Computed values

| Crystal | Case | Functional | Remark | Thermodynamic charge transition level ε(+5/+1) referenced to the GaN valence band maximum [eV] |
|---|---|---|---|---|
| V_N–2H complex near the interface of SiO2 on the polar GaN faces | 1.3 Å into the GaN from interface 1, the Ga face, (0001), of GaN against SiO2 | r²SCAN | one site in one model; the passivant doesn't stay bonded at the defect; the defect moves or rebonds away from this site; includes a wider rearrangement of the stack; its depth differs with its charge; the same calculation in HSE06 missed its lab check | 0.76 |